Formula; System; Functional; Remark; Result
the reaction AlH(CH3)Cl* → Al(CH3)Cl* + H* on Al-terminated Al3Ta(110); -; rev-vdW-DF2; this method puts whole depositions too far uphill; reaction energy at infinite separation of the adsorbed species 0.64 eV
5-layer MoS2 slab with the stacking sequence AbA BcB AbA BaB AcA; stacking sequence read from the bottom up, capital letters denote anions; r2SCAN+rVV10; -; lattice parameter fixed to that of the isolated monolayer 3.171 Å